Calculated properties

[r²SCAN+rVV10] Gd6IrCl11 (space group C2/m), 155Gd Mössbauer spectrum: site-averaged isomer shift δ_IS (rel. to SmPd3 source) = 0.61 mm/s
[r²SCAN+rVV10] Ba3Sn2As4 (space group P2_1/c): electron effective mass m* = 0.67 m0